Computed values

| crystal | symmetry | case | functional | remark | conduction band minimum below the vacuum level [eV] | observed |
|---|---|---|---|---|---|---|
| GaAl3As3Bi (11-20) | R3m, rhombohedral | 8.3 Å film | GGA-PBEsol | - | 4.17 | - |
| Al3GaTe4 | - | 2D slab | GGA-PBEsol | - | 3.51 | - |
| BN | P-6m2 | sheet, 1 layer | rev-vdW-DF2 | - | 1.68 | BN (cubic, F-43m): electron affinity -0.3 eV |
| Ga2TeSe | P63mc | sheet, 4 layers | revTPSS | doubtful | 3.76 | - |
| InAlNSb | P3m1 | (11-20) surface, 3.9 Å film | r2SCAN+SOC | - | 3.56 | - |
| zinc-blende CuCl | F-43m | (110) surface, 9.4 Å film | GGA-PBEsol | - | 4.19 | - |
| ScY2AlO6 (11-20) | P-6m2, hexagonal | 7.1 Å film | GGA-PBEsol | - | 1.91 | - |
| Ba2BiTaO6 | C2/m | (010) surface, 12.1 Å film | GGA-PBEsol | - | 2.72 | - |
| aluminium nitride (AlN) | F-43m, cubic | (110) face, 15.6 Å film | PBE+D3 | - | 2.89 | AlN (wurtzite, P63mc): electron affinity 1.9 eV (298 K) |
| PbCdSeTe (11-20) | R3m, rhombohedral | 8.5 Å film | LDA | - | 4.10 | - |
| GaAlN2 (100) | P-4m2, tetragonal | 11.0 Å film | PBE0@PBE | - | 2.93 | - |
| Hf4Se4Te3S | P3m1, trigonal | 2D slab, 2 layers | r²SCAN | doubtful | 4.99 | - |